Calculated properties

| Formula | System | Functional | Niobium–iodine distance for the bond that the reaction cleaves [Å] | Mayer bond index of the Nb-I bond that the reaction cleaves | Aluminum–carbon distance for the bond that the reaction cleaves [Å] | Mayer bond index of the Al-C bond that the reaction cleaves | Nb–C distance (bond formed in the reaction) [Å] | Mayer bond order of the Nb–C bond formed in the reaction |
|---|---|---|---|---|---|---|---|---|
| gas-phase NbI$_{5}$ + Al(C$_{2}$H$_{5}$)$_{3}$ ligand-exchange product complex before dissociation into Nb(C$_{2}$H$_{5}$)I$_{4}$ and Al(C$_{2}$H$_{5}$)$_{2}$I | singlet | ωB97X-D3(BJ) | 2.93 | 0.71 | 3.93 | 0.00 | 2.18 | 1.04 |